DFT results

formula & system & theory & remark & segregation energy from the film's middle (negative if favorable) [eV per Ga] \\
\hline
free-standing wurtzite (P6_3mc) ZnO(10$\bar{1}$0) slab with 6 cation layers & 2×1 supercell, non-passivated, 1 Ga_Zn and 1 N_O in each 34 Å² cell, dopants placed in the outermost cation layer & PBEsol on r2SCAN+rVV10 geometries & the same calculation in r2SCAN+rVV10 missed its lab check & -0.690 \\